Computed values

HSE06 ΔSCF on r²SCAN geometries predicts that an In atom (with a share of the trapped electrons; neighbours O at 2.15, 2.17, 2.17, 2.21 and 2.38 Å; nearest metal Ga at 2.53 Å; 4.04 Å from the defect) at interstitial H (charge -1; as a hydroxyl; nearest metals Ga at 2.4 Å, Ga at 2.4 Å, Zn at 2.5 Å, In at 3.1 Å and In at 3.2 Å) in InGaZnO$_4$ quenched into the amorphous state at 3 K ps⁻¹ (remark: not checked against measurements; a learned potential made the glass; metals trap two of the electrons, and in HSE06 such forms are almost never as stable as charge +1; includes a lasting rearrangement of the glass; without the cell's charged background, about 0.2 eV higher per unit of positive charge) has an E$_B$(In 3d) − ⟨E$_B$(In 3d, defect-free film)⟩ of -0.65 eV.